Simulation summary

Rb2HgTe2 (Ibam) by r²SCAN+rVV10 -> density-of-states mass of conduction electrons 1.2 m_e, Nc at 300 K 3.2e+19 cm⁻³, splitting between the lowest and second-lowest conduction bands 0.71 eV, hole effective mass 1.5 m_e, density-of-states mass md* for holes 1.8 m_e, NV (300 K) 5.9e+19 cm⁻³
orthorhombic FeAsP (Pmn2_1, no. 31) by r2SCAN meta-GGA -> density-of-states mass of conduction electrons 2.2 m_e, Nc at 300 K 8.3e+19 cm⁻³, splitting between the lowest and second-lowest conduction bands 0.32 eV, hole effective mass 1.5 m_e, density-of-states mass md* for holes 2.4 m_e, NV (300 K) 9.5e+19 cm⁻³
monoclinic Zn2O(SO4) (C2/m, no. 12) by r2SCAN meta-GGA -> density-of-states mass of conduction electrons 0.44 m_e, Nc at 300 K 7.2e+18 cm⁻³, splitting between the lowest and second-lowest conduction bands 2.63 eV, hole effective mass 2.3 m_e, density-of-states mass md* for holes 3.5 m_e, NV (300 K) 1.7e+20 cm⁻³
rhombohedral ordered Cd0.2Zn0.8Se (R3m, no. 160) by r2SCAN meta-GGA -> density-of-states mass of conduction electrons 0.12 m_e, Nc at 300 K 1.1e+18 cm⁻³, splitting between the lowest and second-lowest conduction bands 1.07 eV, hole effective mass 1.1 m_e, density-of-states mass md* for holes 2.1 m_e, NV (300 K) 7.7e+19 cm⁻³
monoclinic LiCaMgSiN3 (C2/m, no. 12) by r2SCAN meta-GGA -> density-of-states mass of conduction electrons 2.1 m_e, Nc at 300 K 7.7e+19 cm⁻³, splitting between the lowest and second-lowest conduction bands 0.64 eV, hole effective mass 1.1 m_e, density-of-states mass md* for holes 1.6 m_e, NV (300 K) 5.2e+19 cm⁻³
monoclinic CaBeNbN3 (P2_1/m, no. 11) by r2SCAN meta-GGA -> density-of-states mass of conduction electrons 1.2 m_e, Nc at 300 K 3.3e+19 cm⁻³, splitting between the lowest and second-lowest conduction bands 0.38 eV, hole effective mass 0.60 m_e, density-of-states mass md* for holes 2.2 m_e, NV (300 K) 8.2e+19 cm⁻³
LiTiSi2O6 clinopyroxene (C2/c, no. 15) by r²SCAN+U -> density-of-states mass of conduction electrons 6.0 m_e, Nc at 300 K 3.7e+20 cm⁻³, ΔE to next CB (same spin) 0.00 eV, separation between Ec↑ and Ec↓ 0.57 eV, hole effective mass 15 m_e, density-of-states mass md* for holes 11 m_e
rhombohedral Na4In3AlS8 (R-3m, no. 166) by r2SCAN meta-GGA -> density-of-states mass of conduction electrons 0.72 m_e, Nc at 300 K 1.5e+19 cm⁻³, splitting between the lowest and second-lowest conduction bands 0.00 eV, hole effective mass 0.91 m_e, density-of-states mass md* for holes 6.3 m_e, NV (300 K) 3.9e+20 cm⁻³
trigonal Ba3BiFe2O8 (P-3m1, no. 164) by r²SCAN+U -> density-of-states mass of conduction electrons 1.1 m_e, Nc at 300 K 2.9e+19 cm⁻³, ΔE to next CB (same spin) 2.03 eV, hole effective mass 26 m_e, density-of-states mass md* for holes 22 m_e, NV (300 K) 2.6e+21 cm⁻³
monoclinic Pd2P2O7 (C2/c, no. 15) by r2SCAN meta-GGA -> density-of-states mass of conduction electrons 2.3 m_e, Nc at 300 K 8.6e+19 cm⁻³, splitting between the lowest and second-lowest conduction bands 0.11 eV, hole effective mass 13 m_e, density-of-states mass md* for holes 16 m_e, NV (300 K) 1.6e+21 cm⁻³
(HBr)(Br2) (P-1) by r²SCAN+rVV10 -> density-of-states mass of conduction electrons 2.5 m_e, Nc at 300 K 9.9e+19 cm⁻³, splitting between the lowest and second-lowest conduction bands 0.01 eV, hole effective mass 1.6 m_e, density-of-states mass md* for holes 5.1 m_e, NV (300 K) 2.9e+20 cm⁻³
Y2Br2Cl (C2/m) by r²SCAN+rVV10 -> density-of-states mass of conduction electrons 3.4 m_e, Nc at 300 K 1.5e+20 cm⁻³, splitting between the lowest and second-lowest conduction bands 0.04 eV, hole effective mass 6.2 m_e, density-of-states mass md* for holes 9.4 m_e, NV (300 K) 7.2e+20 cm⁻³
monoclinic Rb2Pu2ZrTe6 (C2/m, no. 12) by r²SCAN+rVV10 -> density-of-states mass of conduction electrons 15 m_e, Nc at 300 K 1.5e+21 cm⁻³, ΔE to next CB (same spin) 0.00 eV, hole effective mass 0.58 m_e, density-of-states mass md* for holes 1.0 m_e, NV (300 K) 2.6e+19 cm⁻³
rhombohedral LiAgSn2Br6 (R3, no. 146) by r²SCAN+rVV10 -> density-of-states mass of conduction electrons 4.7 m_e, Nc at 300 K 2.6e+20 cm⁻³, splitting between the lowest and second-lowest conduction bands 0.08 eV, hole effective mass 2.1 m_e, density-of-states mass md* for holes 2.6 m_e, NV (300 K) 1e+20 cm⁻³
orthorhombic Ag5PS4Br2 (Amm2, no. 38) by r2SCAN meta-GGA -> density-of-states mass of conduction electrons 0.25 m_e, Nc at 300 K 3e+18 cm⁻³, splitting between the lowest and second-lowest conduction bands 1.35 eV, hole effective mass 1.6 m_e, density-of-states mass md* for holes 3.2 m_e, NV (300 K) 1.4e+20 cm⁻³
rhombohedral K4CeY3S8 (R-3m, no. 166) by r²SCAN+rVV10 -> density-of-states mass of conduction electrons 0.89 m_e, Nc at 300 K 2.1e+19 cm⁻³, ΔE to next CB (same spin) 0.00 eV, separation between Ec↑ and Ec↓ 0.04 eV, density-of-states mass md* for holes 17 m_e, NV (300 K) 1.8e+21 cm⁻³